Simulation summary

| Crystal | Space group | Case | experiment | Method | Result |
|---|---|---|---|---|---|
| Sn5S2Se2Te | R3m | +1.2% biaxial strain in the (10-10) plane | - | DFT-LDA | computed Eg^dir 0.230 eV |
| beta-cristobalite-type germanium oxide | I-42d | - | GeO2 (rutile, P42/mnm): optical gap 5.35 eV (direct-allowed transition) | DD-RSH-CAM | computed electronic band gap 8.65 eV |